Calculated properties

(H5O2)2(SeO4) [P-421c]; r²SCAN + spin-orbit coupling; valence spin splitting 7 meV; conduction spin splitting 0.00 meV
C$_{24}$H$_{22}$N$_{4}$O$_{8}$S$_{2}$ [P$\bar{1}$]; r²SCAN + spin-orbit coupling; valence spin splitting 0.00 meV; valence spin splitting coefficient α 0.00 eV Å; conduction spin splitting 0.00 meV; conduction spin splitting coefficient α 0.00 eV Å
rubidium silver copper bromide RbAgCu$_{2}$Br$_{4}$ [I222]; r²SCAN + spin-orbit coupling; valence spin splitting 0.00 meV; valence spin splitting coefficient α 0.06 eV Å; conduction spin splitting 0.00 meV
barium silver indium selenide BaAgInSe$_{3}$ [P2$_{1}$/m]; r²SCAN + spin-orbit coupling; valence spin splitting 0.00 meV; valence spin splitting coefficient α 0.00 eV Å; conduction spin splitting 0.00 meV; conduction spin splitting coefficient α 0.00 eV Å